DFT results

At the HSE level, ZrPtGe (F4̄3m) (remark: doubtful: it includes the strain energy of another functional's geometry) shows a formation energy of -1.21 eV/atom.

At the r²SCAN level, Pb₃Sn₂SeTe₄ (I4mm) (external pressure of 1.5 GPa) (remark: without LO-TO splitting) shows a highest zone-center phonon of 127 cm-1.

According to PET-MAD-S 1.6 (machine-learned potential), In₃Ga₃AlP₇ (R3m) has a shear modulus (Hill average) of 38.79 GPa, a Young's modulus (Hill average) of 98.59 GPa, an elastic constant C11 of 129.1 GPa, an elastic constant C12 of 45.36 GPa, an elastic constant C13 of 37.43 GPa and an elastic constant C33 of 146.7 GPa.

According to r2SCAN+D3(BJ), SnPtS₄ (P3̄m1) has a volume of 20.8 Å³/atom.

According to r²SCAN, MgZn₅Se₆ (P3m1) has a formation energy of -0.94 eV/atom.

According to r²SCAN, GaInAsN (P3m1) has a lowest optical phonon at the zone centre (negative if imaginary) of 28.04 cm⁻¹.

At the GGA-PBEsol level, ordered AlP₀.₅Sb₀.₅ (R3m) (remark: without LO-TO splitting) shows a highest zone-center phonon of 427 cm-1.

At the r2SCAN+rVV10 level, PdTeO3 (P21/m) (-0.5% biaxial strain in the (001) plane) shows a calculated band gap of 0.72 eV.